Computed values

a bilayer of PtSSe (S-Pt-Se from the bottom) on SnS2 in AbC BaC stacking, sites lettered from the bottom, anions in capitals, strained to a common lattice by rev-vdW-DF2 (remark: not checked against measurements) => electrostatic potential offset between vacuum plateaus (top minus bottom) 485.4 mV, interlayer shear phonon frequency with the layers treated as rigid 20.4 cm^-1, out-of-plane rigid-layer mode frequency 29.4 cm^-1
a bilayer of ZrSSe (S-Zr-Se from the bottom) on ZrSSe (Se-Zr-S from the bottom) in AcB CaB stacking, sites lettered from the bottom, anions in capitals by optB86b-vdW (remark: not checked against measurements) => electrostatic potential offset between vacuum plateaus (top minus bottom) -19.4 mV, interlayer shear phonon frequency with the layers treated as rigid 14.4 cm^-1, out-of-plane rigid-layer mode frequency 34.6 cm^-1, ⟨φ⟩_top − ⟨φ⟩_bottom (layer averages of the electrostatic potential at the atoms) -14.3 mV
bilayer of H-MoSeTe (Se-Mo-Te from the bottom) midway between AbA BcB and AbA CaC stacking, stacking listed bottom to top, anions in uppercase by rev-vdW-DF2 (remark: not checked against measurements) => electrostatic potential offset between vacuum plateaus (top minus bottom) 1277.7 mV
parallel bilayer GaSe with AbbA BccB stacking, with -2% biaxial strain applied, stacking notation starts at the bottom, capitals mark anions by rev-vdW-DF2 (remark: not checked against measurements) => electrostatic potential offset between vacuum plateaus (top minus bottom) -24.8 mV, interlayer shear phonon frequency with the layers treated as rigid 12.7 cm^-1, out-of-plane rigid-layer mode frequency 24.5 cm^-1, ⟨φ⟩_top − ⟨φ⟩_bottom (layer averages of the electrostatic potential at the atoms) -24.8 mV
an antiparallel bilayer of H-WTe2 on PtS2 in AbC CbC stacking, sites lettered from the bottom, anions in capitals, strained to a common lattice by HSE06-D3(BJ) on r2SCAN+rVV10 geometries (remark: not checked against measurements) => electrostatic potential offset between vacuum plateaus (top minus bottom) 64.1 mV
bilayer of GaSe-type Ga2SSe (Se-Ga-Ga-S from the bottom) on GaS in AbbA BaaB stacking, atomic planes listed from the bottom, A/B/C for anions, layers strained to share one in-plane unit cell by HSE06-D3(BJ) on r2SCAN+rVV10 geometries (remark: not checked against measurements) => electrostatic potential offset between vacuum plateaus (top minus bottom) -207.9 mV
a bilayer of H-WSTe (S-W-Te from the bottom) on H-WSTe (Te-W-S from the bottom) in AbA BcB stacking, sites lettered from the bottom, anions in capitals by rev-vdW-DF2 in Quantum ESPRESSO on VASP's geometries (remark: not checked against measurements; a Janus layer's step is sensitive to this code's pseudopotentials) => electrostatic potential offset between vacuum plateaus (top minus bottom) -87.8 mV
0°-aligned MgBr2-on-GaSe heterobilayer in the AbbA CaB registry, atomic planes listed from the bottom, A/B/C for anions, layers strained to share one in-plane unit cell by optB86b-vdW (remark: not checked against measurements) => electrostatic potential offset between vacuum plateaus (top minus bottom) 128.0 mV, interlayer shear phonon frequency with the layers treated as rigid 13.8 cm^-1, out-of-plane rigid-layer mode frequency 28.0 cm^-1